Calculated properties

amorphous InGaZnO₄, Zn atom (neighbours O at 1.90, 1.99, 1.99 and 2.00 Å; nearest metal Ga at 3.15 Å; 2.29 Å from the defect) at interstitial H (charge +1; as a hydroxyl; nearest metals Zn at 2.3 Å, Zn at 2.3 Å, Zn at 2.6 Å, Zn at 2.6 Å and In at 2.8 Å) | HSE06 ΔSCF on r²SCAN geometries (remark: not checked against measurements; a learned potential made the glass; without the cell's charged background, about 0.2 eV higher per unit of positive charge) | ΔBE(Zn 2p) relative to the Zn mean in the defect-free film -0.01 eV